Q: What does PBEsol+DMFT at 600 K, paramagnetic give for RbCoCl3 [P4/mmm] (double counting: following, kelvin: 600)?
A: The paramagnet's gap by DMFT is 3.0 eV, the paramagnet's largest lasting local moment along one axis by DMFT is 2.9 μB and the largest instantaneous local moment along one axis by DMFT is 2.90 μB.